Crystal  Symmetry  Theory  ΔE (vs. Pban phase) [meV atom⁻¹]
orthorhombic ordered Hf0.5Zr0.5O2  Cmmm, No. 65  PET-OMAD-S (machine-learned potential)  32.00